Computed values

Calculations on a free-standing 0.48 nm diameter [100] nanowire of AlOs in Pm-3m, cubic (wire stoichiometry Al2Os2, 4 atoms in the 1D unit cell, temperature 300 K, axial current flow) with r2SCAN meta-GGA (remark: not checked against measurements; a lower magnetic state may have been missed) yield a ballistic conductance of 4.00 G₀, a ballistic conductance per cross-sectional area of 1.73 ×10¹⁵ S/m², a ratio to the bulk's ballistic conductance per area of 1.37 and a ratio to the bulk's conductivity (at the same constant relaxation time) of 1.15.
Calculations on a Ti dopant on a Zr site (TiZr) in rock-salt NZr in Fm-3m, cubic with r2SCAN meta-GGA (remark: not checked against measurements) yield a slope of the formation energy with tensile biaxial strain in the (001) plane of 114 meV/% and a slope of the formation energy with tensile strain under uniaxial stress along [100] of 47 meV/%.
With PBEsol ΔSCF on r2SCAN+rVV10 geometries, we obtain for a surface Ge atom (bonded to 3 Ge, and to C of the adsorbate; 1.5 Å below the adsorbate-free surface's top heavy atom) beside reacted ZnEt2 (split into C2H6OZn (with OH from the slab, on O) and C2H5 (on Ge)) on Ge(100)-2×1 surface saturated with H–Ge–Ge–OH dimers, all oriented the same way within a row (adsorbed at an areal density of 0.78/nm²) (remark: its lab check passed, but had no case like this; a 3p hole stands in for the 3d one; other products may be lower) a core-level Ge 3d5/2 binding energy (from the vacuum level of the adsorbate-free surface, calibrated to one measured line) of 33.94 eV and a core-level Ge 3d5/2 binding-energy shift (relative to the substrate's own line) of 0.06 eV.
Calculations on the reaction HCOOH* → HCO* + OH* on Ru(0001) precovered with 1.3 cod per nm² (1.59 nm² cell, cod: 1,5-cyclooctadiene) with RPBE//rev-vdW-DF2 (remark: any barrier to entering the layer is left out) yield an energy of the transition state relative to the gas-phase reactant of 0.45 eV.
Calculations on an O atom (neighbours Ga at 1.89 Å (which has 4 O), Zn at 1.92 Å (3 O), Zn at 2.06 Å (4 O), Zn at 2.29 Å (4 O); 2.72 Å from the defect) at an O vacancy (charge +2; the missing O was bonded to 1 Ga and 3 Zn; nearest metals Zn at 2.0 Å, Zn at 2.4 Å, Zn at 2.6 Å, Ga at 2.6 Å and Zn at 3.0 Å) in amorphous Ga-Zn-O with Ga:Zn = 1:5 (1 eV broadening applied, energy calibrant: measured ZnO peak) with r2SCAN with a full core hole (remark: not checked against measurements; a learned potential made the glass) yield a peak cross-section of the O K-edge absorption (1st of 3 peaks) of 1.27 Mb, a peak cross-section of the O K-edge absorption (2nd of 3 peaks) of 0.86 Mb and a peak cross-section of the O K-edge absorption (3rd of 3 peaks) of 0.50 Mb.
Calculations on BCl3 on GaAs(110) with every top Ga capped by one OH and every top As capped by one H (undissociated, 0.74 molecules/nm²) with RPBE-D3//r2SCAN+rVV10 (remark: not checked against measurements; the surface is metastable, as it has a lower form; at best metastable, as a reacted form is lower in r2SCAN+rVV10) yield an adsorption energy (negative if bound) of -1.51 eV.
Calculations on the etch step (*O)SiF3 + HF(g) + NH3(g) → *OH + NH3(g) + SiF4(g) (HF breaking the last Si-O back bond, with NH3 as the proton's relay; once the site has reacted with 2 HF) on SiO2 (amorphous, F coverage 4.1 nm⁻²) (Si site with initial Si-F bond lengths of 1.56, 1.57 and 1.57 Å and Si-O of 1.60 Å, cleavage of the 1.60 Å bond, 1.45 nm² surface cell) with HSE06-D3(BJ)//r2SCAN+rVV10 with a CCSD(T) cluster correction (remark: r2SCAN+rVV10 missed its lab check on barriers; a barrierless path may exist; a higher saddle may lie on the way; one patch of a glass that a learned potential made; one site of one small amorphous model; the saddle covers only a later part of the step; the saddle covers only part of the step; the surface is metastable, as it has a lower form) yield a reverse barrier (from the adsorbed products) of 0.15 eV.
With RPBE//rev-vdW-DF2, we obtain for H2 adsorbed on Al/Ir-terminated IrAl(110) precovered with 8.8 Cl per nm² (1.02 nm² cell) (remark: the same calculation in rev-vdW-DF2 missed its lab check on clean surfaces; it may split as it lands) a change in adsorption energy from the clean surface (positive if weaker) of 0.00 eV.
Calculations on a Zn atom (bonded to 4 O at 1.97 to 2.01 Å) in amorphous In-Zn oxide (In:Zn = 2:1) (defect-free, quenched sample 6) with r2SCAN meta-GGA (remark: such values missed their lab check; a learned potential made the glass) yield a quadrupole coupling C_Q of ⁶⁷Zn of -15.8 MHz and a field-gradient asymmetry η of 0.26.
Calculations on the step HCOOH* → CHOH* + O* on hfac-precovered Ir(211) (1.6 hfac/nm²) (1.82 nm² cell, hfac: hexafluoroacetylacetonate) with harmonic transition-state theory on optB88-vdW//rev-vdW-DF2 (remark: the same calculation in rev-vdW-DF2 missed its lab check on clean surfaces' barriers) yield a log10 of the forward rate constant in s⁻¹ (200 °C) of 2.3, a log10 of the forward rate constant in s⁻¹ (300 °C) of 4.0, a log10 of the forward rate constant in s⁻¹ (400 °C) of 5.2 and a log10 of the backward rate constant in s⁻¹ (300 °C, per site at unit coverages) of 3.7.
Calculations on an O atom (bonded to 1 In and 2 Ga at 1.79 to 2.19 Å) in amorphous In-Ga-Zn-O (In:Ga:Zn = 1:4:1) (no defects, quench #4) with HSE06 on r2SCAN geometries (remark: such values missed their lab check; a learned potential made the glass; the sign means little, as η is near 1) yield a quadrupole coupling C_Q of ¹⁷O of 3.92 MHz.
Calculations on a near-interface Si dangling-bond defect in HfO2/Si(001) (three Si neighbors) after substitution of Sb for the undercoordinated atom (interface 1 (HfO2 on the upper Si(001) face), 0.6 Å into the Si) with HSE06 hybrid DFT (remark: one site in one model) yield a net spin moment (charge state 0) of 0.00 μB, a length of the Sb atom's shortest bond, to Si (charge state 0) of 2.565 Å and an intrinsic atomic orbital (IAO) charge of the Sb atom (charge state 0) of 0.02 e.
Calculations on Pt migration by the interstitial mechanism in hexagonal La2O3 in P-3m1 (path: the lowest for long-range travel within one plane, charge 0) with r2SCAN meta-GGA (remark: a rival form or path lies close; not checked against measurements) yield a lowest principal value of the saddle's elastic dipole less the ground state's orientation average (positive if it expands the crystal) of -6.1 eV, a middle principal value of the saddle's elastic dipole less the ground state's orientation average (positive if it expands the crystal) of -1.5 eV and a highest principal value of the saddle's elastic dipole less the ground state's orientation average (positive if it expands the crystal) of 0.9 eV.
Calculations on substitutional indium on an titanium site in a-Ti38B25N37 (avg. over sites) with RPBE on r2SCAN geometries (remark: not checked against measurements; a learned potential made the glass; only 1 site gave a value; sites were chosen for an easy hop of the host's atom) yield a binding energy to a neighbouring Ti vacancy (positive if they attract) of -0.04 eV and an activation energy of the vacancy hop relative to Ti's own (barrier difference less binding) of -1.30 eV.
Calculations on the reaction AlH(CH3)2* → AlH(CH3)* + CH3* on Al-terminated Al3Ti(110) precovered with 17.1 Al per nm² (1.4 nm² cell) with harmonic transition-state theory on optB88-vdW//rev-vdW-DF2 (remark: the same calculation in rev-vdW-DF2 missed its lab check on clean surfaces' barriers; the barrier may be too high, as the path starts above the reactants' lowest state) yield a log10 of the forward rate constant in s⁻¹ (200 °C) of 7.3, a log10 of the forward rate constant in s⁻¹ (300 °C) of 8.1, a log10 of the forward rate constant in s⁻¹ (400 °C) of 8.7, a log10 of the backward rate constant in s⁻¹ (300 °C, per site at unit coverages) of 9.8 and a log10 of the reaction probability per collision from the gas (300 °C) of 0.0.
With harmonic transition-state theory on optB88-vdW//rev-vdW-DF2, we obtain for N2H4* dissociation to 2 NH2* on Rh(211) pre-covered with 5.6 Cl atoms/nm² (A = 1.07 nm²) (remark: the same calculation in rev-vdW-DF2 missed its lab check on clean surfaces' barriers; any barrier to entering the layer is left out) a log10 of the reaction probability per collision from the gas (300 °C, if the layer doesn't block it) of 0.0.
Calculations on an O atom (bonded to 2 In and 1 Ga; 3.94 Å from the defect) at an O vacancy holding one H (charge -1; as H on metal; the missing O was bonded to 3 In and 1 Zn; nearest metals In at 1.7 Å, Zn at 1.7 Å, In at 2.1 Å, In at 2.5 Å and Ga at 3.6 Å) in InGaZnO4 (amorphous) with HSE06 on r2SCAN geometries (remark: such values missed their lab check; a learned potential made the glass; it may ionize in a larger cell; metals trap two of the electrons, and in HSE06 such forms are almost never as stable as charge +1) yield a quadrupole coupling C_Q of ¹⁷O of 5.63 MHz.
Calculations on the reactant-side complex (gas-phase ligand exchange, WHCl4 + AlH3 → WH2Cl3 + AlH2Cl) (total electron spin 1/2) with ωB97X-D3(BJ) yield a net spin population on the first reactant's atoms of 0.99.
Calculations on an O vacancy with added F near the interface of orthorhombic Hf0.5Zr0.5O2(100) on amorphous SiO2 (5.7 Å into the amorphous SiO2 from interface 1) with HSE06 hybrid DFT (remark: one site in one model) yield a net spin moment (charge state -1) of 0.00 μB, a length of the F atom's shortest bond, to Si (charge state -1) of 1.676 Å and an intrinsic atomic orbital (IAO) charge of the F atom (charge state -1) of -0.60 e.
With TASK on r2SCAN geometries, we obtain for CdTe (space group F-43m) doped with 2.3×10²⁰ cm⁻³ I occupying 1.56% of the Te sublattice (regular array of uncharged dopant atoms, r2SCAN+rVV10-optimized cell of the undoped host, spin-orbit effects omitted) (remark: not checked against measurements) a number of free electrons per dopant of 1.
With DFT (PBEsol), we obtain for N at the Σ3 (111)[1-10] symmetric tilt grain boundary in bcc Ta (one solute atom per 0.76 nm²) (remark: the same calculation in r2SCAN missed its lab check) a segregation energy from an interstitial site in bulk Ta (negative if bound) (most stable site) of -0.68 eV.
Calculations on a Ba dopant on an Al site (BaAl) in AlAs8Ga7 in F-43m, cubic (atomically ordered alloy) with HSE06 hybrid DFT yield a distance from the Ba atom to its nearest neighbour, As (charge +1) of 2.88 Å, a displacement of the Ba atom from the lattice site (charge +1) of 1.15 Å, a distance from the Ba atom to its nearest neighbour, As (charge 0) of 2.93 Å, a displacement of the Ba atom from the lattice site (charge 0) of 0.99 Å, a distance from the Ba atom to its nearest neighbour, As (charge -1) of 2.93 Å and a displacement of the Ba atom from the lattice site (charge -1) of 0.99 Å.
Calculations on off-center N on Si's site in Si2Zr in Cmcm, orthorhombic (Si (4c), 1NN: Si, 2.60 Å) with RPBE (remark: not checked against measurements) yield a formation energy relative to that of N's most stable site (extreme Zr-rich limit, where a native defect costs no energy) of 0.79 eV, a formation energy relative to that of N's most stable site (extreme Si-rich limit, where a native defect costs no energy) of 2.78 eV and a formation energy relative to that of N's most stable site (chemical potentials midway between their two extremes) of 0.79 eV.
With r2SCAN+rVV10, we obtain for the reaction Ti-O + NH3 → Ti-NH2 + H-O of one molecule with one Ti-O bond in amorphous TiSi2O6 (at one 1.93 Å bond picked as typical, with the attacked Ti bonded to 5 O, and the leaving O to 3 Ti at angles of 92° and 128° to the bond) (remark: a learned potential made the glass; other bonds change too) a zero-point correction to the energy of the molecule beside the bond before it reacts (relative to the free gas and the empty glass) of 0.14 eV, a zero-point correction to the transition-state energy (relative to the free gas and the empty glass) of 0.04 eV and a zero-point correction to the reaction energy (from the free gas and the empty glass) of 0.10 eV.